Calculated properties

Q: What does rev-vdW-DF2 give for SnGeS2 (Pmc21)?
A: The enthalpy of formation is -0.42 eV atom⁻¹.

Q: What does r2SCAN+U give for rhombohedral lead iron oxide PbFeO3 (R3)?
A: The enthalpy of formation is -1.37 eV atom⁻¹.

Q: What does r2SCAN give for orthorhombic zirconium aluminum silicide Zr2AlSi (Amm2)?
A: The enthalpy of formation is -0.78 eV atom⁻¹.

Q: What does r2SCAN give for ZrBeBi (Cmcm)?
A: The enthalpy of formation is -0.34 eV atom⁻¹.

Task: estimate the r2SCAN result for hexagonal scandium aluminum oxide ScAlO3 (P63/mmc).
Answer: enthalpy of formation -3.56 eV atom⁻¹

Q: What does PBE give for trigonal intermetallic Co2NiGa3 (P-3m1)?
A: The enthalpy of formation is -0.28 eV atom⁻¹.

Task: estimate the r2SCAN result for hexagonal calcium ruthenium boride CaRu3B2 (P6/mmm).
Answer: enthalpy of formation -0.29 eV atom⁻¹

Task: estimate the r2SCAN result for tetragonal potassium zinc oxide K6Zn2O5 (P42/mnm).
Answer: enthalpy of formation -1.42 eV atom⁻¹

Q: What does r2SCAN give for Ir2AlSi (Fm-3m) (no spin)?
A: The enthalpy of formation is -0.58 eV atom⁻¹.

Q: What does r2SCAN give for Ru2IrP2 (P-3m1)?
A: The enthalpy of formation is -0.57 eV atom⁻¹.

Task: estimate the r2SCAN result for VRe2Si2 (P4/mmm).
Answer: enthalpy of formation -0.39 eV atom⁻¹

Q: What does r2SCAN give for Rb2ZrO3 (C2/m)?
A: The enthalpy of formation is -2.57 eV atom⁻¹.